Simulation summary

Crystal	Space group	Theory	Result
K2Rh2SnO6	C2/m	r2SCAN shifted to the HSE06 gap	refractive index at 589 nm (perpendicular to the ab plane) 1.92; refractive index at 589 nm (along a) 2.22; refractive index at 589 nm (along b) 2.22
Ag12Te6Se	R-3	r²SCAN	mean Bader basin volume (Ag) 19.8 Å³; mean Bader basin volume (Te) 31.1 Å³; mean Bader basin volume (Se) 25.0 Å³